Calculated properties

Q: What does r2SCAN give for TlBa$_{2}$TaO$_{6}$ in #225?
A: The average volume per atom is 15 Å³ per atom.